Simulation summary

Task: estimate the r²SCAN+rVV10 with HSE06 band edges result for R-3m Sr2NBr(0001) on I-42d CuGaSe2(101).
Answer: valence band offset ΔE<sub>v</sub> (positive if lower in CuGaSe<sub>2</sub>) -0.549 eV and conduction band offset ΔE<sub>c</sub> (positive if lower in CuGaSe<sub>2</sub>) 0.965 eV